{"compound": "cubic BaZrO3", "space_group": "Pm-3m", "method": "rigid-ion Morse (force field)", "bulk modulus [GPa]": 180}